Calculated properties

- Ta₅W₃ intermetallic in No. 123, neutral vacant Ta site (site 1 of 3), 32-atom supercell: DFT-r2SCAN avg. 1NN radial relaxation around the defect (+ outward, − inward) -0.041 Å, max. displacement of host atoms 0.042 Å
- W3MoS5Te3 in Pm, neutral S vacancy (site 1 of 5), 24-atom cell: r2SCAN+rVV10 avg. 1NN radial relaxation around the defect (+ outward, − inward) -0.009 Å, max. displacement of host atoms 0.081 Å
- Ti₇MoCN₃ in No. 8, neutral vacant Ti site (site 6 of 7), 36-atom supercell: DFT-r2SCAN avg. 1NN radial relaxation around the defect (+ outward, − inward) 0.010 Å, max. displacement of host atoms 0.201 Å
- V₆PtNi intermetallic in No. 200, neutral Ni antisite on the Pt site, 32-atom supercell: DFT-r2SCAN avg. 1NN radial relaxation around the defect (+ outward, − inward) -0.044 Å, max. displacement of host atoms 0.044 Å
- Mg₃Sc₄Hf intermetallic in No. 123, neutral Sc antisite on the Mg site (site 1 of 2), 32-atom supercell: DFT-r2SCAN avg. 1NN radial relaxation around the defect (+ outward, − inward) 0.011 Å, max. displacement of host atoms 0.026 Å
- Na₂BiSbTe₄ in No. 10, neutral Sb antisite on the Bi site, 32-atom supercell: DFT-r2SCAN avg. 1NN radial relaxation around the defect (+ outward, − inward) -0.052 Å, max. displacement of host atoms 0.053 Å
- Fe₂CoAl₄ intermetallic in No. 139, neutral vacant Fe site, 28-atom supercell: DFT-r2SCAN avg. 1NN radial relaxation around the defect (+ outward, − inward) 0.010 Å, max. displacement of host atoms 0.055 Å
- barium nickel oxide Ba₄NiO₆ in No. 167, neutral vacant Ni site, 44-atom supercell: DFT-r2SCAN avg. 1NN radial relaxation around the defect (+ outward, − inward) 0.559 Å, max. displacement of host atoms 0.577 Å
- Al2AsSb in Pm, neutral Al vacancy (site 3 of 6), 24-atom cell: DFT-r2SCAN avg. 1NN radial relaxation around the defect (+ outward, − inward) -0.171 Å, max. displacement of host atoms 0.218 Å
- SnSi6Ge7 in Cm, neutral Ge vacancy (site 4 of 7), 42-atom cell: DFT-r2SCAN avg. 1NN radial relaxation around the defect (+ outward, − inward) -0.483 Å, max. displacement of host atoms 1.965 Å
- Pb3SnSeTe3 in Pmm2, neutral Te-on-Sn antisite, 32-atom cell: DFT-r2SCAN avg. 1NN radial relaxation around the defect (+ outward, − inward) 0.101 Å, max. displacement of host atoms 0.402 Å
- Ge₅S₂Se₂Te in No. 8, neutral vacant Se site (site 2 of 2), 30-atom supercell: DFT-PBEsol (remark: doubtful: the cells may differ in a second way, such as a distortion that only some of them made, so their differences needn't come from the stated change) avg. 1NN radial relaxation around the defect (+ outward, − inward) -0.191 Å, max. displacement of host atoms 0.550 Å
- KNiRhCl6 in P312, neutral Ni-on-Cl antisite, 27-atom cell: DFT-PBEsol avg. 1NN radial relaxation around the defect (+ outward, − inward) 0.078 Å, max. displacement of host atoms 0.357 Å
- Ca₂Pt₃CuGa₄ intermetallic in No. 115, neutral Ca antisite on the Pt site (4-fold site), 30-atom supercell: DFT-r2SCAN avg. 1NN radial relaxation around the defect (+ outward, − inward) 0.256 Å, max. displacement of host atoms 0.260 Å
- magnesium cadmium sulfide Mg₂Cd₃S₅ in No. 44, neutral Cd antisite on the Mg site, 30-atom supercell: DFT-r2SCAN avg. 1NN radial relaxation around the defect (+ outward, − inward) 0.081 Å, max. displacement of host atoms 0.087 Å
- Zn2GeO4 in R-3, neutral O vacancy (site 3 of 4), 42-atom cell: DFT-r2SCAN avg. 1NN radial relaxation around the defect (+ outward, − inward) 0.073 Å, max. displacement of host atoms 0.689 Å
- GeSeTe in No. 5, neutral Te antisite on the Se site, 36-atom supercell: DFT-PBEsol avg. 1NN radial relaxation around the defect (+ outward, − inward) 0.083 Å, max. displacement of host atoms 0.099 Å
- lanthanum lutetium niobium oxide LaLuNb₂O₈ in No. 3, neutral vacant Nb site (6-fold site), 24-atom supercell: DFT-r2SCAN avg. 1NN radial relaxation around the defect (+ outward, − inward) 0.170 Å, max. displacement of host atoms 0.322 Å
- indium gallium aluminum nitride In₃GaAl₄N₈ in No. 8, neutral vacant N site (site 2 of 8), 32-atom supercell: DFT-r2SCAN avg. 1NN radial relaxation around the defect (+ outward, − inward) -0.023 Å, max. displacement of host atoms 0.296 Å
- Y₄Rh₃Au intermetallic in No. 123, neutral Au antisite on the Rh site (site 1 of 2), 32-atom supercell: DFT-r2SCAN avg. 1NN radial relaxation around the defect (+ outward, − inward) 0.047 Å, max. displacement of host atoms 0.048 Å
- scandium indium aluminum nitride Sc₃InAl₂N₆ in No. 12, neutral vacant N site (next to 3 Al and 3 Sc), 36-atom supercell: DFT-r2SCAN avg. 1NN radial relaxation around the defect (+ outward, − inward) 0.087 Å, max. displacement of host atoms 0.119 Å
- SrAu₂In intermetallic in No. 194, neutral In antisite on the Au site, 32-atom supercell: DFT-r2SCAN avg. 1NN radial relaxation around the defect (+ outward, − inward) 0.026 Å, max. displacement of host atoms 0.377 Å
- Mn₂PdAu₃ intermetallic in No. 65, neutral Au antisite on the Pd site, 36-atom supercell: DFT-r2SCAN avg. 1NN radial relaxation around the defect (+ outward, − inward) 0.027 Å, max. displacement of host atoms 0.031 Å
- Ga₂Al₂NP₃ in No. 160, neutral Al antisite on the P site (next to 3 Al and 1 Ga), 32-atom supercell: DFT-r2SCAN avg. 1NN radial relaxation around the defect (+ outward, − inward) 0.138 Å, max. displacement of host atoms 0.176 Å